Calculated properties

An O atom (bonded to 1 In, 1 Ga and 2 Zn at 1.82 to 2.38 Å) in a-InGaZnO4 (cooling rate 3 K/ps) (pristine, quenched model 3) was studied in DFT-r2SCAN (remark: such values missed their lab check; a learned potential made the glass), where its electric quadrupole coupling constant C_Q of the O-17 nucleus equals -3.44 MHz and its EFG tensor asymmetry equals 0.85.